{"compound": "Li3FePdO5", "space_group": "P21/m", "method": "r2SCAN+U", "formation energy [eV atom⁻¹]": -1.64}